With r2SCAN+rVV10, we obtain for Ca2AsCl (space group R-3m, No. 166) a density ρ of 3.03 g/cm3, a signed distance to the hull of all other phases (positive above) of 34 meV atom⁻¹ and a cohesive energy (E_coh) of 4.15 eV atom⁻¹.